Q: What does RPBE-D3//r2SCAN+rVV10 give for tetrahydrofuran adsorbed on α-cristobalite SiO2(101) with 4.9 single silanols per nm² (coverage 0.61 per nm², intact) (remark: the same calculation in r2SCAN+rVV10 missed its lab check)?
A: The electronic adsorption energy ΔE_ads, exothermic negative is -0.73 eV.

Q: What does ωB97X-D3(BJ) give for gaseous AlMe3(PH3) (name: trimethyl(phosphine)aluminium)?
A: The center–ligand internuclear distance R(Al–C) is 1.973 Å, the Al–P distance is 2.557 Å, the angle between two Al–C bonds is 118 deg and the angle between the Al–C and Al–P bonds is 98 deg.

Q: What does scalar-relativistic CCSD(T) give for an isolated pair of neutral Ni and As atoms (lowest electronic state found, head-on collision, by centre-of-mass energy) (remark: not checked against measurements)?
A: The classical turning point at 1 eV is 1.669 Å, the classical turning point at 3 eV is 1.586 Å, the classical turning point at 10 eV is 1.426 Å, the classical turning point at 30 eV is 1.227 Å and the classical turning point at 100 eV is 0.993 Å.

Q: What does HSE06 give for Si_3≡Si• near SiO2 on Si0.75Ge0.25(001) strained to the Si lattice (0.8 Å into the Si0.75Ge0.25 from interface 2, total charge +1, reaction: Si-H + H on an anion → bare Si + H2) (remark: one path at one site in one model; the H2 is bound to the site; this method missed its lab check)?
A: The reverse reaction barrier is 0.26 eV.

Q: What does r2SCAN on HSE06 geometries give for the oxygen–oxygen complex (O_{C}–O_{i}) in 4H-silicon carbide (4H polytype, charge +1, spin 1/2, on the hexagonal site of C, about Cs symmetry, nucleus: Si with 3 C at 1.87 to 1.89 Å, with the most spin) (remark: this charge is never the stable one)?
A: The Voronoi atomic spin population ρ is 0.477 electrons.

Task: estimate the PBEsol + Boltzmann transport result for Ni5Al3 (space group Cmmm) (with the a axis shorter than b) (remark: the same calculation in r2SCAN missed its lab check).
Answer: ρ_a(673 K), phonon-limited 28.4 μΩ-cm, b-axis phonon-limited resistivity at 673 K 44.1 μΩ-cm, c-axis phonon-limited resistivity at 673 K 27.6 μΩ-cm and direction-averaged phonon-limited resistivity at 673 K 31.9 μΩ-cm

Task: estimate the HSE06 on r2SCAN geometries result for Sb-doped 3C-SiC (F-43m) with 3.7% of the C sites substituted (1.8×10²¹ cm⁻³) (periodic array of neutral dopants, at the undoped r2SCAN lattice, no spin-orbit coupling) (remark: not checked against measurements).
Answer: CBM energy of the doped crystal relative to the pristine CBM, after alignment at the host cores -0.243 eV, CBM spectral weight 94 % and Sb character at the bottom of the conduction band 5.6 %

Q: What does RPBE-D3//r2SCAN+rVV10 give for DMAC (AlMe2Cl) on bare GaP(110) (coverage 0.80 per nm², intact) (remark: the same calculation in r2SCAN+rVV10 missed its lab check; counts from the monomer, though the vapour can be largely dimers)?
A: The electronic adsorption energy ΔE_ads, exothermic negative is -1.49 eV.